* Hf1 P1 Ti1 in P-62m, no. 189: PBEsol formation energy -1.2 eV per atom
* YTaN2O in P4mm: BEEF-vdW formation energy -1.8 eV per atom
* Lu4 O9 Sr3 in R3, no. 146: BEEF-vdW (remark: doubtful: it includes the strain energy of another functional's geometry) formation energy -3.3 eV per atom
* Bi3 Cu2 P1 Sn2 in C2, no. 5: SOGGA (remark: doubtful: it includes the strain energy of another functional's geometry) formation energy 0.2 eV per atom
* B1 Pt6 Zr2 in Fm-3m, no. 225: r2SCAN formation energy -0.8 eV per atom
* Co1 Rh2 Si1 in I4/mmm, no. 139: HSE06 (remark: doubtful: it includes the strain energy of another functional's geometry) formation energy -0.7 eV per atom
* SnZn4SSe4 in R3m: LDA (remark: doubtful: it includes the strain energy of another functional's geometry) formation energy -0.4 eV per atom
* YSc2InP in P4/mmm: HSE06 (remark: doubtful: it includes the strain energy of another functional's geometry) formation energy -0.9 eV per atom
* Ge1 Sn2 Te6 in P-3m1, no. 164: TPSS (remark: doubtful: it includes the strain energy of another functional's geometry) formation energy -0.1 eV per atom
* Al2 In4 N1 Sb5 in Pm, no. 6: MACE-MPA-0 (machine-learned potential) formation energy 0.0 eV per atom
* Pb3 S1 Te3 Zn1 in R3m, no. 160: PET-OMat-S (machine-learned potential) formation energy -0.3 eV per atom
* ZnInAlSeTe3 in P1: PBEsol formation energy -0.4 eV per atom
* Ag1 Nb4 in I4/m, no. 87: BEEF-vdW formation energy 0.2 eV per atom
* Ag2Te3 in R-3m: PET-MAD-S 1.6 (machine-learned potential) (remark: doubtful: it includes the strain energy of another functional's geometry) formation energy 0.0 eV per atom
* Ge2SnO4 in C2/m: MACE-MPA-0 (machine-learned potential) formation energy -1.5 eV per atom
* ordered MgYRh2Sn0.5Si1.5 in P-1, no. 2, ordered, space group P-1, 42% unlike pairs: HSE06 (remark: doubtful: it includes the strain energy of another functional's geometry) formation energy -1.0 eV per atom
* ordered In0.625Ga0.375P in C2/m, no. 12: LDA (remark: doubtful: it includes the strain energy of another functional's geometry) formation energy 0.0 eV per atom
* Ba1 Hf1 S4 Sr1 in Cmmm, no. 65: PBEsol formation energy -1.9 eV per atom
* ordered Ta0.25Nb0.75P2 in P1, no. 1: GAM (remark: doubtful: it relaxed to a cell whose proportions differ from the given one's by over 8%) formation energy -0.4 eV per atom
* C42H24N16O2 in P-1, no. 2: HSE06+D3(BJ) (remark: doubtful: the cell isn't fully relaxed) formation energy 0.1 eV per atom
* Bi2 S2 Se1 in Immm, no. 71: r2SCAN formation energy -0.4 eV per atom
* Ba2ZnAl in Imm2: optB88-vdW formation energy -0.3 eV per atom
* Al3 Mn1 Ni2 in P4/mmm, no. 123: r2SCAN formation energy -0.6 eV per atom
* C5 Nb2 Ta2 Ti1 in R3m, no. 160: SevenNet-l3i5 (machine-learned potential) formation energy -0.7 eV per atom
* Hg2 S1 Sn1 Te2 in P3m1, no. 156: SG4 formation energy -0.1 eV per atom
* Cs2CdClI3 in Immm: PBEsol formation energy -1.4 eV per atom
* Mg1 Pb1 Se4 Sn2 in P2/m, no. 10: SG4 formation energy -0.6 eV per atom
* Cl1 N1 Re1 in P4/nmm, no. 129: r2SCAN (remark: doubtful) formation energy 0.2 eV per atom
* Cu1 Ge2 P3 in Imm2, no. 44: LDA (remark: doubtful: it includes the strain energy of another functional's geometry) formation energy -0.1 eV per atom
* As1 Br1 Po1 in P3m1, no. 156: RPA@r²SCAN formation energy -0.3 eV per atom
* Pd3 Pt3 Sc2 in Pmmm, no. 47: WC (remark: doubtful: it includes the strain energy of another functional's geometry) formation energy -1.0 eV per atom
* ordered PbHgS1.5Te0.5 in R3m, no. 160: MS1 (remark: doubtful: it includes the strain energy of another functional's geometry) formation energy -0.2 eV per atom